DFT results

* RhFe3Ti4 (P4/mmm): DFT-r2SCAN shortest Ti–Fe distance 2.54 Å, shortest Ti–Rh distance 2.68 Å
* V2MgK2O7 (P4_2/mnm): DFT-r2SCAN shortest V–O distance 1.65 Å, shortest Mg–O distance 1.96 Å, shortest K–O distance 2.66 Å
* SnLiCsAs2 (C2/m): r2SCAN+rVV10 shortest Li–As distance 2.54 Å, shortest Sn–As distance 2.61 Å, shortest Cs–As distance 3.63 Å
* Sc3PtNa3O8 (R-3m): DFT-r2SCAN shortest Pt–O distance 2.06 Å, shortest Sc–O distance 2.11 Å, shortest Na–O distance 2.41 Å
* Cr2Ba2KF11 (I4/mmm): r2SCAN+U shortest Cr–F distance 1.89 Å, shortest Ba–F distance 2.77 Å, shortest K–F distance 3.01 Å
* AgPd2Rh (P4/mmm): DFT-r2SCAN shortest Rh–Pd distance 2.72 Å, dNN(Ag–Ag) 2.78 Å
* ZrGeTe3Se (Cmc2_1): r2SCAN+rVV10 shortest Te–Se distance 2.55 Å, shortest Ge–Te distance 2.66 Å, shortest Zr–Se distance 2.79 Å
* TiCaSb3 (Pbcm): r2SCAN+rVV10 shortest Ti–Sb distance 2.76 Å, dNN(Sb–Sb) 3.05 Å, shortest Ca–Sb distance 3.28 Å
* PdHgAg2Cl6 (P-1): r2SCAN+rVV10 shortest Pd–Cl distance 2.30 Å, shortest Hg–Cl distance 2.36 Å, shortest Ag–Cl distance 2.58 Å
* In2PdSc (Cmcm): DFT-r2SCAN shortest Pd–In distance 2.70 Å, shortest Sc–Pd distance 2.86 Å
* Ni9FeCr2 (P4/mmm): DFT-r2SCAN shortest Fe–Ni distance 2.47 Å, dNN(Ni–Ni) 2.47 Å, shortest Cr–Ni distance 2.49 Å
* K4CeSm3S8 (R-3m): r2SCAN+rVV10 shortest Sm–S distance 2.82 Å, shortest Ce–S distance 2.86 Å, shortest K–S distance 3.17 Å
* Cr6GaSi (Pm-3): DFT-r2SCAN dNN(Cr–Cr) 2.26 Å, shortest Cr–Si distance 2.58 Å, shortest Cr–Ga distance 2.60 Å
* Ni4La2LiSi3 (P-4m2): DFT-r2SCAN shortest Ni–Si distance 2.36 Å, shortest Li–Ni distance 2.41 Å, shortest La–Ni distance 3.11 Å
* Ga2AgRh4Fe (P4/mmm): DFT-r2SCAN shortest Fe–Rh distance 2.58 Å, shortest Rh–Ga distance 2.58 Å, shortest Rh–Ag distance 2.68 Å
* Pa4K3O12 (Im-3m): DFT-r2SCAN shortest Pa–O distance 2.16 Å, shortest K–O distance 2.99 Å
* C34H18O2 (C2): r2SCAN+rVV10 shortest C–H distance 1.08 Å, shortest C–O distance 1.22 Å, dNN(C–C) 1.37 Å
* HfSc2P2 (P4/mbm): DFT-r2SCAN shortest Sc–P distance 2.65 Å, shortest Hf–P distance 2.67 Å
* Ni2TiScH6 (Amm2): DFT-r2SCAN shortest Ni–H distance 1.60 Å, shortest Ti–H distance 1.97 Å, shortest Sc–H distance 2.08 Å
* YbCa5O6 (C2/m): DFT-r2SCAN shortest Yb–O distance 2.38 Å, shortest Ca–O distance 2.39 Å
* ReZnF6 (R-3): DFT-r2SCAN shortest Re–F distance 1.96 Å, shortest Zn–F distance 2.02 Å
* Sn2CoSc6 (P-62m): DFT-r2SCAN shortest Sc–Co distance 2.60 Å, shortest Sc–Sn distance 3.05 Å
* lithium hexathiohypodiphosphate (P-3m1): DFT-r2SCAN shortest P–S distance 2.03 Å, shortest Li–S distance 2.59 Å
* Pb2HIO6 (P1): DFT-r2SCAN shortest H–O distance 0.98 Å, shortest I–O distance 1.83 Å, shortest Pb–O distance 2.45 Å
* LaPd2InGa2 (P-3m1): DFT-r2SCAN shortest Pd–Ga distance 2.59 Å, shortest Pd–In distance 2.79 Å, shortest La–Ga distance 3.20 Å
* Ba2AgPuO6 (I4/m): DFT-r2SCAN shortest Pu–O distance 2.00 Å, shortest Ag–O distance 2.36 Å, shortest Ba–O distance 2.76 Å
* Rb3Ag2O4 (Cmcm): DFT-r2SCAN shortest Ag–O distance 2.01 Å, shortest Rb–O distance 2.76 Å
* tetragonal spinel zinc manganite: r2SCAN+U shortest Mn–O distance 1.93 Å, shortest Zn–O distance 1.97 Å
* Cs2Ag2HfTe4 (C222): r2SCAN+rVV10 shortest Hf–Te distance 2.74 Å, shortest Ag–Te distance 2.81 Å, shortest Cs–Te distance 3.89 Å
* Al5Yb7Ge8 (C2/m): DFT-r2SCAN dNN(Ge–Ge) 2.53 Å, shortest Al–Ge distance 2.54 Å, shortest Yb–Ge distance 2.90 Å
* Ba3Mg4In2 (C2/m): DFT-r2SCAN shortest Mg–In distance 3.07 Å, shortest Ba–Mg distance 3.56 Å
* BaCaCuGe3 (Fmmm): DFT-r2SCAN shortest Cu–Ge distance 2.31 Å, shortest Ca–Ge distance 3.33 Å, shortest Ba–Cu distance 3.41 Å